First-principles data

Formula & Space group & Theory & Result \\
\hline
YScAs2O8 & I-4m2 & HISS & shear modulus (Hill average) 70.95 GPa; Young's modulus (Hill average) 184.8 GPa; elastic constant C11 270.5 GPa; elastic constant C12 50.34 GPa; elastic constant C13 107.7 GPa; elastic constant C33 363.7 GPa \\
CaRu2Sb2 & I4/mmm & r2SCAN & density 7.430 g/cm³; mean distance to the nearest neighbour 2.742 Å; lattice constant a 4.423 Å; lattice constant c 11.10 Å; mean distance from the Ca site to its 16 nearest neighbours 3.504 Å \\